{"compound": "FeTeSe", "space_group": "Pmn21", "system": "neutral vacant Fe site (Va(Fe)), 24-atom simulation cell, with respect to the elemental phases", "method": "MS2", "remark": "doubtful: it includes the strain energy of another functional's geometry", "formation energy [eV]": 2.10}
{"compound": "SrAgNiAs2", "space_group": "I-4m2", "system": "neutral vacant Ag site (Va(Ag)), +2% biaxial (001) strain, 25-atom supercell, elemental reference states", "method": "DFT-PBE", "remark": "doubtful: it includes the strain energy of another functional's geometry", "formation energy [eV]": -1.31}
{"compound": "Li6ZnCl8", "space_group": "Fm-3m", "system": "neutral Zn-on-Li antisite, 30-atom cell, from the pure elements", "method": "DFT-PBE", "formation energy [eV]": 3.83}
{"compound": "La2C2IBr", "system": "neutral vacant La site (Va(La)) (5-fold site) in a sheet, 24-atom simulation cell, with respect to the elemental phases", "method": "SevenNet-0 (machine-learned potential)", "formation energy [eV]": 3.13}
{"compound": "Ga3Al2As5", "space_group": "R3m", "system": "neutral As vacancy (site 3 of 5), 40-atom cell, from the pure elements", "method": "PBEsol+D3(BJ)", "remark": "doubtful: it includes the strain energy of another functional's geometry", "formation energy [eV]": 3.45}
{"compound": "Ga5AlAs6", "space_group": "Pm", "system": "neutral vacant Ga site (Va(Ga)) (site 1 of 5), 24-atom simulation cell, with respect to the elemental phases", "method": "DFT-r2SCAN", "remark": "doubtful", "formation energy [eV]": 3.63}
{"compound": "Ti3O", "space_group": "P-31c", "system": "neutral vacant O site (Va(O)) (site 2 of 2), 48-atom supercell, Ti-rich conditions", "method": "r²SCAN+rVV10", "formation energy [eV]": -0.10}
{"compound": "AgI", "space_group": "I-4m2", "system": "neutral interstitial Li atom (Li(i)), +3% biaxial (001) strain, 32-atom supercell, Ag-rich conditions", "method": "optB86b-vdW", "remark": "doubtful: it includes the strain energy of another functional's geometry", "formation energy [eV]": -0.59}